First-principles data

Task: estimate the r²SCAN result for PtAuInSn (space group P3m1).
Answer: density 12.16 g/cm³, energy above competing phases 23 meV/atom, cohesive energy 4.11 eV/atom and states at Fermi level 0.41 per eV per atom

Q: What does the Bethe-Salpeter equation (on r2SCAN's bands) give for AlInRb2F6 (space group Fm-3m)?
A: The binding energy of the lowest singlet exciton by the Bethe-Salpeter equation is 1.420 eV, the height of the first bright exciton above the lowest singlet is 0.000 meV, the total oscillator strength of the first bright exciton is 10.55 per nm³, the best-polarised oscillator strength of the first bright exciton is 10.6 per nm³ and the height of the lowest singlet exciton above the lowest triplet is 1732.1 meV.